{"formula": "orthorhombic MgLa2O4", "sg": "Cmce", "case": "gap: G0W0, wavelength: 193, period: 100, width: 30, height: 150", "xc": "r2SCAN with the gap of G0W0@r2SCAN, with independent particles", "n (film, λ = 193 nm)": 2.52, "imaginary refractive index k of the film at 193 nm": 0.02}
{"formula": "trigonal GeSb4S4", "sg": "P-3m1", "case": "gap: HSE06, wavelength: 193, period: 100, width: 30, height: 150", "xc": "r2SCAN+rVV10, with independent particles", "n (film, λ = 193 nm)": 0.89, "imaginary refractive index k of the film at 193 nm": 1.77}
{"formula": "Y3BeGe2", "sg": "Pnma", "case": "gap: HSE06, wavelength: 193, period: 100, width: 30, height: 150", "xc": "r2SCAN+rVV10, with independent particles", "n (film, λ = 193 nm)": 1.64, "imaginary refractive index k of the film at 193 nm": 2.23}
{"formula": "B2 ScPt", "sg": "Pm-3m", "case": "gap: HSE06, wavelength: 193, period: 100, width: 30, height: 150", "xc": "r2SCAN, with independent particles", "n (film, λ = 193 nm)": 1.60, "imaginary refractive index k of the film at 193 nm": 2.70}